Calculated properties

[PBEsol] Ta2CN (11-20) surface in P3m1, trigonal, slab thickness = 9.7 Å: DOS near EF (about ±0.2 eV) = 0.478 states/eV per atom
[LDA] W-Rh-Co compound WRh2Co, (100)-oriented slab, thickness ≈ 8 Å, indexed as {0001} in the underlying hexagonal cell, Ir substituted for the outermost Co: DOS near EF (about ±0.2 eV) = 0.979 states/eV per atom, spin polarization around the Fermi energy = 2.38 %, largest local magnetic moment (spin contribution) = 0.623 Bohr magnetons
[r2SCAN+D3(BJ)] HfZrVS6 (hafnium zirconium vanadium sulfide) in R3, rhombohedral, nanosheet, 1 layer thick: DOS near EF (about ±0.2 eV) = 0.352 states/eV per atom, spin polarization around the Fermi energy = 98.29 %, largest local magnetic moment (spin contribution) = 1.165 Bohr magnetons
[HSE06] Y6P5As (010) surface in C2/m, monoclinic, slab thickness = 6.0 Å: DOS near EF (about ±0.2 eV) = 0.232 states/eV per atom
[HISS+SOC] Nb-Co compound Nb2Co in I4/mcm, tetragonal, (101) surface, slab thickness = 7.7 Å: DOS near EF (about ±0.2 eV) = 0.658 states/eV per atom
[r2SCAN] Ba-Mg-Au compound Ba2MgAu in R3m, rhombohedral, (11-20) surface, slab thickness = 4.7 Å (remark: doubtful): DOS near EF (about ±0.2 eV) = 0.857 states/eV per atom
[v2-sregTM] Ca-Ag-Zn compound Ca3Ag2Zn in Cmmm, orthorhombic, (100) surface, slab thickness = 12.8 Å: DOS near EF (about ±0.2 eV) = 0.838 states/eV per atom
[HSE06] Au2Cu3Al2 in C2/m: DOS near EF (about ±0.2 eV) = 0.212 states/eV per atom
[WC] Fe-Zn compound Fe4Zn3, (001)-oriented slab, ~10 Å slab cut parallel to {100} of the cubic parent structure, with Hg occupying the outermost Zn sites: DOS near EF (about ±0.2 eV) = 0.954 states/eV per atom, spin polarization around the Fermi energy = -20.92 %, largest local magnetic moment (spin contribution) = 2.306 Bohr magnetons
[MS0] Sc3SiSe, (100) film, about 15 Å thick (on the ordered crystal's own axes), with Y for the outermost Sc: DOS near EF (about ±0.2 eV) = 0.932 states/eV per atom
[r2SCAN] V5Se4 (vanadium selenide) in I4/m, tetragonal, (110) surface, slab thickness = 19.5 Å: DOS near EF (about ±0.2 eV) = 0.726 states/eV per atom
[r2SCAN+D3(BJ)] Zr-In-Al compound ZrIn2Al in I4/mmm, tetragonal, (100) surface, slab thickness = 6.2 Å: DOS near EF (about ±0.2 eV) = 0.625 states/eV per atom
[LDA] Ti-Nb-Co compound Ti2NbCo3 in Imma, orthorhombic, (001) surface, slab thickness = 17.6 Å: DOS near EF (about ±0.2 eV) = 0.852 states/eV per atom
[WC] Y2Ni2Sn in P4/mbm, (100) surface, 7.3 Å film: DOS near EF (about ±0.2 eV) = 0.730 states/eV per atom
[PBEsol] orthorhombic copper germanium selenide (010) surface, slab thickness = 5.8 Å: DOS near EF (about ±0.2 eV) = 0.256 states/eV per atom
[HSE06] Ca-Pd-In-Sn compound Ca2Pd4InSn in P-3m1, trigonal, (10-10) surface, slab thickness = 11.8 Å: DOS near EF (about ±0.2 eV) = 0.416 states/eV per atom